1. InGaZnO4 in the amorphous phase, 11 O atoms (those within 4 Å of the defect) at interstitial H (charge -1; as H on metal; nearest metals Ga at 1.7 Å, Zn at 1.8 Å, Ga at 2.9 Å, Zn at 2.9 Å and Ga at 3.2 Å): r2SCAN (remark: not checked against measurements; a learned potential made the glass; usually not the lowest form at this charge; without the cell's charged background, about 0.2 eV higher per unit of positive charge) average defect-induced change in the initial-state O 1s binding energy of the same atoms -0.10 eV
2. hydrogen interstitial near the heterointerface of an amorphous Al2O3 film on amorphous In3GaZn2O8, site in a-In3GaZn2O8 at 6.8 Å from interface no. 2, bound to 1 O in the +1 state and to 1 In plus 1 Zn in the -1 state, Fermi energy at the a-In3GaZn2O8 valence band edge, vs. H2 molecules: HSE06 (remark: one site in one model; not checked against measurements) formation energy of the defect with charge q = +1 -3.57 eV, formation energy of the defect with charge q = -1 3.45 eV
3. pair of neutral O and Tl atoms in vacuum, lowest-energy electronic solution found, head-on encounter, energy as E_CM: scalar-relativistic MP2 (remark: not checked against measurements) minimum internuclear distance at a collision energy of 1000 eV 0.503 Å, minimum internuclear distance at a collision energy of 3000 eV 0.3384 Å
4. dissociation of adsorbed SiBrI into SiI* and Br* on Si-terminated t-WSi2(112) (tetragonal): r²SCAN+rVV10//rev-vdW-DF2 (remark: not checked against measurements) ΔE of reaction with adsorbates at infinite separation -0.38 eV
5. bare Ru(0001), reaction [CHO2]* + HfCl4 → Cl* + [CHO2]HfCl3* at a full inhibitor layer of HCOOH (bound by HCOOH → CHO2* + ½ H2; 7.6 per nm²), 1.57 nm² cell, gas at 10 Pa: transition-state theory on optB88-vdW//r²SCAN+rVV10 (remark: not checked against measurements; from a constrained structure, not a true saddle; the product can fall back, so it assumes a further step that takes 1 s; the top may be a constrained point on the way into the layer; with estimated vibrations) log10 of the net rate per site in s⁻¹ at 150 °C, for this reaction in the absence of competing ones -0.2, log10 of the net rate per site in s⁻¹ at 250 °C, for this reaction in the absence of competing ones -2.6, log10 of the net rate per site in s⁻¹ at 350 °C, for this reaction in the absence of competing ones -4.3
6. C diffusion toward the bulk at the Rh(110) surface, 1.6 C nm⁻², initial state: lowest-energy site ≤ 2.15 Å deep, final state: lowest-energy site 2.15–4.3 Å deep: r²SCAN+rVV10 on rescaled rev-vdW-DF2 geometries zero-point-exclusive overall barrier height 2.00 eV
7. clean β-Si3N4(10-10) surface, Cl atom (bonded to Si of the surface; one of 2 alike) of reacted HfCl4 (split into Cl2Hf (on N and Si) and 2 × Cl (on Si)), surface concentration Γ = 0.76 nm⁻²: r²SCAN+rVV10 (remark: other products may be lower) adsorbate–surface Cl–Si bond length 2.06 Å, Δz above the uppermost heavy atom of the adsorbate-free surface 2.5 Å
8. LiCo6Ge6 in P6/mmm, r2SCAN structure: HSE06 + Boltzmann transport with a constant mean free path (remark: not checked against measurements) orbital MR (B ⊥ I, Bλ = 100 T nm, three-axis average) 2.8 %, orbital MR (B ⊥ I, Bλ = 1000 T nm, three-axis average) 45 %, orbital Δρ/ρ (B ∥ I, three-axis average, Bℓ = 100 T nm) 1.7 %, orbital Δρ/ρ (B ∥ I, three-axis average, Bℓ = 1000 T nm) 28 %
9. 3C-SiC in F-43m, C on Si's site next to O on C's site, in its lowest form at each charge: r2SCAN (remark: not checked against measurements) minimum principal component of the elastic dipole tensor, charge state +1, Fermi level at the valence band maximum (positive for expansion) -20.7 eV, P_2 (principal elastic dipole components ordered P_1 ≤ P_2 ≤ P_3, positive = expansive), q = +1, E_F = E_VBM -20.7 eV, largest principal value of the elastic dipole tensor in charge state +1 with the Fermi level at the VBM (positive for lattice expansion) 7.2 eV
10. interstitial F in a non-crystalline In-Ga-Zn mixed oxide (In:Ga:Zn = 1:4:1 by moles of metal), site where it relaxes to a fluoride ion in the -1 charge state, F coordinated to Ga (1.84 Å) and Zn (2.44 Å), Fermi level at the CBM, relative to ½F2: HSE06 (remark: a learned potential made the glass; not checked against measurements; one site in one model) formation energy at charge -1 -3.92 eV
11. amorphous SiO2 with 4.1×10¹⁴ OH/cm², HfCl4 adsorbed on a full inhibitor layer of tris(dimethylamino)(methyl)silane (bound by SiMe(NMe2)3 + H* → SiC5H15N2* + C2H7N; 1.4 per nm²), 1.45 nm² supercell: transition-state theory on r²SCAN+rVV10 (remark: not checked against measurements; one patch of a glass that a learned potential made; the slab has a lower form; with estimated vibrations) Arrhenius activation energy of molecular desorption at 250 °C 0.81 eV, lg(A/s⁻¹) for desorption of the undissociated molecule, T = 250 °C 17.2, log10[k_des,mol (s⁻¹)] at 150 °C 7.6, log10[k_des,mol (s⁻¹)] at 250 °C 9.4, log10[k_des,mol (s⁻¹)] at 350 °C 10.7
12. bare W(110), dichlorobis(cyclopentadienyl)hafnium adsorbed on a full inhibitor layer of acetic acid (bound by AcOH → C2H3O2* + ½ H2; 7.4 per nm²), 1.48 nm² cell, gas at 10 Pa: transition-state theory on rev-vdW-DF2//r²SCAN+rVV10 (remark: not checked against measurements; with estimated vibrations) log₁₀ of the equilibrium fractional surface coverage of the undissociated molecule at 250 °C, reactions excluded -10.2
13. wurtzite AlN with Li on 12.5% of the cation sites and Si on 25% of the cation sites, stress-free, one quasi-random Al30Si12Li6N48 cell: r²SCAN+rVV10 mean Bader charge on Al atoms 2.50 e, mean Bader charge on Li atoms 0.87 e, mean Bader charge on Si atoms 3.14 e, mean Bader charge on N atoms -2.46 e
14. TiN(111) covered by a complete O layer continuing the N sublattice, with H on one third of the O atoms, reaction O-H* + Ru(EtCp)2 → O-Ru(EtCp)* + EtCpH (Ru(EtCp)2 = bis(ethylcyclopentadienyl)ruthenium), surface cell area 0.93 nm², p = 10 Pa: transition-state theory on rev-vdW-DF2//r²SCAN+rVV10 (remark: this method missed its lab check on sticking probabilities; a higher saddle may lie on the way; crowded by its periodic images; the path was followed in a higher electronic state; the saddle covers only part of the step) log10 of the net rate per site in s⁻¹ at 150 °C, for this reaction in the absence of competing ones -13.9, log10 of the net rate per site in s⁻¹ at 250 °C, for this reaction in the absence of competing ones -11.4, log10 of the net rate per site in s⁻¹ at 350 °C, for this reaction in the absence of competing ones -9.7, log10 of the net rate per site in s⁻¹ at 450 °C, for this reaction in the absence of competing ones -8.4
15. antipolar orthorhombic (Pbca) HfO2 with Sr on 6.25% of the cation sites and compensating vacancies on 3.12% of the O sites, with the dopants filling adjacent cation planes in turn, normal to the polar phase's b axis, Hf30Sr2O62 cell at its equilibrium lattice parameters: PBEsol (remark: not checked against measurements) relative energy with respect to the ferroelectric Pca2_1 phase -19.5 meV per formula unit
16. baddeleyite-type HfO2, phosphorus atom occupying an oxygen lattice site, at the O site with 3 Hf neighbors (average distance 2.08 Å), spin moment 1 μB in the 0 charge state and 0 μB in the -1 charge state: DD-r²SCAN (remark: one charge is never the lowest (negative U); the host also self-traps holes; such values missed their lab check) vertical PL energy, valence band hole captured by the defect at q = -1 2.80 eV, vertical optical ionization energy, hole to the valence band, initial charge state 0 4.74 eV
17. amorphous In-Ga-Zn oxide (In:Ga:Zn = 10:1:1), In atom (with a share of the trapped electrons; neighbours O at 2.16, 2.23, 2.33 and 2.55 Å; nearest metal In at 3.20 Å; 3.32 Å from the defect) at interstitial H (charge -1; as a hydroxyl; nearest metals In at 2.5 Å, In at 2.8 Å, In at 2.8 Å, Ga at 2.8 Å and Zn at 2.9 Å): HSE06 ΔSCF on r²SCAN geometries (remark: not checked against measurements; a learned potential made the glass; it may ionize in a larger cell; metals trap two of the electrons, and in HSE06 such forms are almost never as stable as charge +1; includes a lasting rearrangement of the glass; without the cell's charged background, about 0.2 eV higher per unit of positive charge) ΔBE(In 3d) relative to the In mean in the defect-free film -0.74 eV
18. H-terminated Ge(111), reaction SiH3(g) + H* → SiH4(g) (abstraction by a radical) at a surface Ge atom, 1.25 nm² surface cell: r²SCAN+rVV10 ΔZPE of reaction (separated reactants → separated products) 0.07 eV
19. gas-phase dissociative ionization e⁻ + GaCl2(dmp) → GaCl(dmp)⁺ + Cl + 2 e⁻, dmp: 3-dimethylaminopropyl: B2GP-PLYP-D3(BJ)//ωB97X-D3(BJ) (remark: not checked against measurements) thermochemical onset at 0 K 10.17 eV
20. dissociative electron capture by gaseous NClBr2 to give NBr2 + Cl⁻: r²SCAN-D4//ωB97X-D3(BJ) (remark: not checked against measurements) thermochemical onset at 0 K -2.13 eV
21. amorphous Al2O3 with 7.2 F per nm², reaction Al* + F* + HCOOH(g) → Al(HCOO)* + HF(g) at a top Al atom (originally bonded to 2 O and 2 F), 1.11 nm² cell: rev-vdW-DF2//r²SCAN+rVV10 (remark: not checked against measurements; one patch of a glass that a learned potential made; the surface is metastable, as it has a lower form) reaction energy of ligand uptake -0.27 eV
22. In-Ga-O in the amorphous phase (In:Ga at. ratio 3:1), In atom (bonded to 6 O at 2.08 to 2.37 Å) (the lower in coupling of 2 such), defect-free, melt-quenched sample 3: HSE06 on r²SCAN geometries (remark: such values missed their lab check, which had only other elements; a learned potential made the glass; the sign means little, as η is near 1) nuclear quadrupole interaction constant C_Q(¹¹⁵In) 156 MHz
23. cubic PdAl2 in Fm-3m, #225, single-crystalline, specularity parameter p = 0, average over crystal orientations: r²SCAN + a Boltzmann size-effect model (remark: not checked against measurements; its bulk resistivity comes from a calculation that missed its lab check) ρ(295 K) of a square wire, w = h = 5 nm 21.5 micro-ohm cm, ρ(295 K) of a square wire, w = h = 10 nm 13.8 micro-ohm cm, ρ(295 K) of a square wire, w = h = 20 nm 9.92 micro-ohm cm, ρ(295 K) of a square wire, w = h = 50 nm 7.63 micro-ohm cm
24. slab of Si(111) whose top-layer atoms are each capped with one H, etch step (*Si)GeH3 + HF(g) + H2O(g) → *SiH + GeH3F(g) + H2O(g) (HF breaking the last Ge-Si back bond, with H2O as the proton's relay), 1.15 nm² surface cell: HSE06-D3(BJ)//r²SCAN+rVV10 with a ωB97M-V cluster correction (remark: not checked against measurements) energy change on co-adsorbing the two unreacted molecules (negative means bound) -0.63 eV, relative energy of the separated products (separated reactants = 0) 0.02 eV, energy of the adsorbed products relative to the separated reactants -0.50 eV, energy to remove the two co-adsorbed product molecules to the gas phase 0.52 eV